[r2SCAN+SOC] monoclinic calcium chromium oxide (Ca2Cr2O7) (No. 12): orbital moments (spins along b, Cr) = -0.022 μB, orbital moments (spins along [0.34 0 1], Cr) = -0.022 μB
[r2SCAN+SOC] rhombohedral intermetallic Fe4Co (No. 166): orbital moments (spins along c, Co) = 0.064 μB, orbital moments (spins along a, Co) = 0.064 μB